Crystal  Space group  Theory  Result
RbPtS2O8  P-1, #2  r2SCAN  sizes of spin moments (with spin-orbit coupling, Pt) 0.31 μB
Cu4Pt4Mn  I4/mmm, #139  r2SCAN  field gradient Vzz (Mn) 4.15 ×10²¹ V/m²; field gradient's asymmetry (Mn) 0.00; quadrupole coupling size (Mn) 33.1 MHz; highest NQR line (Mn) 9.94 MHz; field gradient Vzz (Cu) 1.96 ×10²¹ V/m²; field gradient's asymmetry (Cu) 0.47
Al2Ag4MgY  R-3m, #166  r2SCAN  states at the Fermi level 0.43 per eV per atom
CuGaRhS4  P4122  r2SCAN  resistivity times mean free path along worst axis 35.4 ×10⁻¹⁶ Ω m²
BaLaZn2Si2  P-3m1  r2SCAN  electrons per atom (filled shells, Zn 3d) 9.9; band centre from the Fermi level (filled shells, Zn 3d) -7.51 eV; electrons per atom (filled shells, Si 3p) 3.8; band centre from the Fermi level (filled shells, Si 3p) -2.12 eV
GaNiCo2Sc4  R-3m, #166  r2SCAN  colour CIELAB (L*) 73; colour CIELAB (a*) -1; colour CIELAB (b*) 3; colour CIELAB (C*) 3
Sc7As2Te2  Imm2, #44  r2SCAN  colour CIELAB (L*) 66; colour CIELAB (a*) 1; colour CIELAB (b*) 4; colour CIELAB (C*) 5
ZnCrY2C  P4/mmm, #123  r2SCAN  field gradient Vzz (Zn) -0.61 ×10²¹ V/m²; field gradient's asymmetry (Zn) 0.00; quadrupole coupling size (Zn) 1.80 MHz; highest NQR line (Zn) 0.539 MHz; field gradient Vzz (C) -2.70 ×10²¹ V/m²; field gradient's asymmetry (C) 0.00